DFT results

4H-SiC (space group P63mc), S on C's site next to interstitial N, on the hexagonal site of C, net spin 1 μB at charge 0 and 0 μB at charge -1, in a metastable form at charge -1
functional: DFT (r2SCAN)
remark: one charge is never the lowest (negative U); one charge would lose its carrier to a band; such values missed their lab check
relaxation energy in charge state 0, from the equilibrium geometry of charge state -1: 0.30 eV
S (q = 0, from the q = -1 geometry): 5.2
effective phonon frequency ħΩ for charge state 0 in the 0/-1 configuration coordinate diagram: 47 meV
relaxation energy in charge state -1, from the equilibrium geometry of charge state 0: 0.19 eV
S (q = -1, from the q = 0 geometry): 3.2
effective phonon frequency ħΩ for charge state -1 in the 0/-1 configuration coordinate diagram: 40 meV

diamond (carbon), C_{i}-Si_{C}, most stable geometry for each charge state
functional: DFT (r2SCAN)
relaxation volume of the defect with charge 0: 19.6 Å^3
biaxial strain coefficient of the defect formation energy ((001) plane, tensile positive), lowest value over all orientations, charge state 0: -1174 meV/%
(dE_f/dε_∥)_max over orientations, (001) biaxial strain, tension positive, q = 0: -604 meV/%
strain derivative of the defect formation energy for uniaxial stress along [110] (tensile strain positive), charge state 0, minimum over defect orientations: -626 meV/%
strain sensitivity of the defect formation energy under [110] uniaxial tensile stress, signed maximum over orientations (q = 0): -276 meV/%

the reaction N2O* → NO* + N* on Mo(110) precovered with 1.1 PhMe per nm², 1.75 nm² cell
functional: optB88-vdW//rev-vdW-DF2
remark: the same calculation in rev-vdW-DF2 missed its lab check on clean surfaces' barriers; the clean surface's cell may differ in width; the clean surface's value is doubtful; the top lies below the separated reactants or products
coverage-induced shift of the transition-state energy from its clean-surface value, both relative to the gas phase: 0.00 eV

WC (space group P-6m2), interstitial S, most stable site, S takes a site of C and pushes that atom out, S next to 6 W and 9 C, host C displaced off the lattice sites
functional: DFT (r2SCAN)
S vibrational energy ħω (lowest of three modes, frozen host lattice): 57 meV
intermediate ħω of the three localized S modes in a rigid host lattice: 59 meV
energy of the highest of the three local vibrational modes of S in a frozen host lattice: 60 meV